Computed values

Q: What does PBEsol give for a random distribution of Co on the Ru sublattice of Ru in No. 194 (defect-to-lattice-site ratio 3.1:100, initial spin moments aligned parallel)?
A: The rms displacement u_rms of atoms from their lattice sites is 0.02 angstrom and the maximum principal strain across cells, referenced to the volume-matched perfect crystal, with an uncertainty of up to 2 percentage points is 0.1 %.

Task: estimate the PBEsol result for randomly located fluorine interstitial defects (F_i) in Ta in No. 229 (concentration of 6.0 per 100 host sites).
Answer: rms displacement u_rms of atoms from their lattice sites 0.16 angstrom, maximum principal strain across cells, referenced to the volume-matched perfect crystal, with an uncertainty of up to 2 percentage points 0.5 % and average interstitial–Ta coordination number 5.2